Computed values

Formula	Symmetry	Method	Zero-point energy (r2SCAN) [meV atom⁻¹]	Highest frequency in the r²SCAN phonon dispersion [cm⁻¹]	Softest cell-doubling zone-boundary phonon in r2SCAN (imaginary frequencies given as negative) [cm⁻¹]	r2SCAN ratio of the top to the bottom of the first phonon gap (1 if gapless)	Volumetric heat capacity at 298 K in the harmonic approximation (r2SCAN) [MJ/(m³·K)]
NaNi3O6	C2/m	harmonic phonons (r²SCAN, with PBEsol+U's Born charges)	78.2	679	35	1.02	2.538